According to GGA-PBEsol, Ag₃Sb (space group Pmm2) (+2% uniaxial strain along [001]) has a mean density of states in a window of roughly ±0.2 eV centred on E_F of 0.282 states/eV per atom, an average Fermi velocity of 9.373 10⁵ m/s and a uniaxial normal stress (compression negative) of 1.145 GPa.
At the GGA-PBEsol level, rock-salt lanthanum phosphide (remark: without LO-TO splitting) shows an ω_max(Γ) of 170 cm^-1.
According to GGA-PBEsol, AlInAs₂ (space group P3m1) has an electron effective mass m* of 0.04 m0.
According to GFN1-xTB (tight binding), bct tin (space group I4/mmm) (-1.2% biaxial strain in the (110) plane) (remark: doubtful: it relaxed to a cell whose proportions differ from the given one's by over 8%) has an E(ε) − E(0) of 4.789 meV/atom and an average in-plane normal stress (+ tensile, − compressive) of -2.514 GPa.
At the r²SCAN level, ilmenite sodium bismuthate (space group R3̄) shows a computed smallest direct gap of 1.808 eV.
When PbS (Fm-3m) is measured, the smallest direct gap is 0.41 eV (rocksalt, 300 K). According to GW (G0W0 from PBE), galena (PbS) (space group Fm-3m) (started as rocksalt) has a computed smallest direct gap of 0.621 eV.
According to GGA-PBEsol, PtMoTi₂ (space group Fm3̄m) has a stiffness matrix element C44 of 80.73 GPa, a Poisson's ratio ν_H in the Hill approximation of 0.303, a longitudinal sound speed in the polycrystalline material of 5.639 km/s, an aggregate shear-wave velocity V_S of 2.997 km/s and a θ_D from elastic constants of 404.4 K.
According to DFT-LDA, BiCd₂Cl (space group R3m) has a mean atomic volume of 32.0 Å³ per atom.
At the PBE+D3(BJ) level, Sn3SSe5 (space group R3) (-1.5% biaxial strain in the (0001) plane) shows an out-of-plane strain normal to (0001) of 1.549 %.
At the PET-OMat-S (machine-learned potential) level, AsGaAlP₃ (space group P3m1) shows a mean atomic volume of 22.5 Å³ per atom.
At the r2SCAN+D3(BJ) level, Mo4Se7Te (space group Cm) (-1% uniaxial strain along [001]) shows a distance from Te to its farthest first-shell neighbor of 2.700 angstrom and a mean ε_trans of 0.217 %.
According to PET-OMAD-S+D3(BJ) (machine-learned potential), Zn₃Cd₄S₇ (space group Imm2) has a Hill shear modulus of 22.28 GPa, a polycrystalline Young's modulus (Hill) of 60.44 GPa, a Poisson's ratio ν_H in the Hill approximation of 0.356, a longitudinal sound speed in the polycrystalline material of 4.568 km/s, an aggregate shear-wave velocity V_S of 2.158 km/s and a θ_D from elastic constants of 259.7 K.